First-principles data

r2SCAN meta-GGA predicts that cubic LiScNiSn [F-43m] has a bandgap pressure coefficient αP of 15.5 meV/GPa, a calculated change in band gap per unit volumetric strain of -1.53 eV, a calculated volume deformation potential of the minimum direct band gap of -1.35 eV and an inverse volume compressibility of 98.6 GPa.
r2SCAN meta-GGA gives Sm3TaO7 [C2221] (remark: 4f levels left out) a bandgap pressure coefficient αP of 1.5 meV/GPa, a calculated change in band gap per unit volumetric strain of -0.21 eV, a calculated volume deformation potential of the minimum direct band gap of -2.54 eV and an inverse volume compressibility of 138 GPa.
r2SCAN meta-GGA gives tetragonal HoBi2O4I [P4/mmm] (remark: 4f levels left out) a bandgap pressure coefficient αP of 105 meV/GPa, a calculated change in band gap per unit volumetric strain of -7.08 eV, a calculated volume deformation potential of the minimum direct band gap of -7.84 eV and an inverse volume compressibility of 67.2 GPa.
r2SCAN meta-GGA gives tetragonal Hf2Fe2Ir2GaAl [P-4m2] a bandgap pressure coefficient αP of 3.6 meV/GPa, a calculated change in band gap per unit volumetric strain of -0.78 eV, a calculated volume deformation potential of the minimum direct band gap of -0.76 eV and an inverse volume compressibility of 216 GPa.
r²SCAN+rVV10 gives triclinic C10H12N2O7 [P1] a bandgap pressure coefficient αP of -139 meV/GPa, a calculated change in band gap per unit volumetric strain of 2.18 eV, a calculated volume deformation potential of the minimum direct band gap of 1.54 eV and an inverse volume compressibility of 15.7 GPa.
r²SCAN+rVV10 predicts that orthorhombic HgCd2Te2Se [Cmc21] has a bandgap pressure coefficient αP of 56.7 meV/GPa, a calculated change in band gap per unit volumetric strain of -2.58 eV, a calculated volume deformation potential of the minimum direct band gap of -2.58 eV and an inverse volume compressibility of 45.4 GPa.
r2SCAN meta-GGA gives orthorhombic Sc3IrO7 [C2221] a bandgap pressure coefficient αP of 0.1 meV/GPa, a calculated change in band gap per unit volumetric strain of -0.01 eV, a calculated volume deformation potential of the minimum direct band gap of -0.21 eV, a normalized volume derivative of the magnetic moment, (V/M)(dM/dV) of 0.01 and an inverse volume compressibility of 169 GPa.
r²SCAN+U predicts that triclinic MgCrV(PO4)2F2 [P-1] has a bandgap pressure coefficient αP of 2.5 meV/GPa, a calculated change in band gap per unit volumetric strain of -0.25 eV, a calculated volume deformation potential of the minimum direct band gap of -0.29 eV, a normalized volume derivative of the magnetic moment, (V/M)(dM/dV) of 0.06 and an inverse volume compressibility of 99.2 GPa.
r2SCAN meta-GGA gives monoclinic Sr3Ca2Si2N6 [C2/c] a bandgap pressure coefficient αP of 44.3 meV/GPa, a calculated change in band gap per unit volumetric strain of -4.22 eV, a calculated volume deformation potential of the minimum direct band gap of -4.38 eV and an inverse volume compressibility of 95.2 GPa.
r2SCAN meta-GGA gives hexagonal La3AgSiS7 [P63] a bandgap pressure coefficient αP of -17.0 meV/GPa, a calculated change in band gap per unit volumetric strain of 1.13 eV, a calculated volume deformation potential of the minimum direct band gap of 0.76 eV and an inverse volume compressibility of 66.4 GPa.
r²SCAN+rVV10 gives orthorhombic SrCaZnSbP [Cmc21] a bandgap pressure coefficient αP of -33.1 meV/GPa, a calculated change in band gap per unit volumetric strain of 1.44 eV, a calculated volume deformation potential of the minimum direct band gap of 1.54 eV and an inverse volume compressibility of 43.6 GPa.
r²SCAN+U predicts that monoclinic Na5Fe3F14 [P21/c] has a bandgap pressure coefficient αP of -16.5 meV/GPa, a calculated change in band gap per unit volumetric strain of 0.72 eV, a calculated volume deformation potential of the minimum direct band gap of 0.72 eV, a normalized volume derivative of the magnetic moment, (V/M)(dM/dV) of 0.00 and an inverse volume compressibility of 43.5 GPa.
r2SCAN meta-GGA gives tetragonal AgGa3As2Se2 [P-4m2] a bandgap pressure coefficient αP of 68.0 meV/GPa, a calculated change in band gap per unit volumetric strain of -4.35 eV, a calculated volume deformation potential of the minimum direct band gap of -4.35 eV and an inverse volume compressibility of 64.0 GPa.
r²SCAN+U+rVV10 gives K2MoOCl5 [Pnma] a bandgap pressure coefficient αP of -61.0 meV/GPa, a calculated change in band gap per unit volumetric strain of 1.13 eV, a calculated volume deformation potential of the minimum direct band gap of 0.57 eV, a normalized volume derivative of the magnetic moment, (V/M)(dM/dV) of 0.05 and an inverse volume compressibility of 18.4 GPa.
r²SCAN+rVV10 predicts that C10H8CoN14 [C2/c] has a bandgap pressure coefficient αP of -47.0 meV/GPa, a calculated change in band gap per unit volumetric strain of 0.99 eV, a calculated volume deformation potential of the minimum direct band gap of 0.87 eV, a normalized volume derivative of the magnetic moment, (V/M)(dM/dV) of -0.02 and an inverse volume compressibility of 21.0 GPa.
r²SCAN+U+rVV10 predicts that monoclinic V2O3F3 [Cm] has a bandgap pressure coefficient αP of -29.7 meV/GPa, a calculated change in band gap per unit volumetric strain of 1.12 eV, a calculated volume deformation potential of the minimum direct band gap of 1.14 eV, a normalized volume derivative of the magnetic moment, (V/M)(dM/dV) of 0.10 and an inverse volume compressibility of 37.6 GPa.